DFT results

Formula; Method; Remark; Perpendicular height of the I atom above the sheet's outermost atomic plane for q = 0 [Å]; I Bader charge, charge state 0 [e]; Total magnetic moment (spin only) in charge state -1 [μ_B]; d(I–S) to the nearest neighbour at q = -1 [Å]; Perpendicular height of the I atom above the sheet's outermost atomic plane for q = -1 [Å]; I Bader charge, charge state -1 [e]
I adsorbed on free-standing single-layer 2H-WS2; HSE06 hybrid DFT; such sites, shapes and spins missed their lab check; 2.94; -0.13; 0.0; 3.49; 2.98; -0.68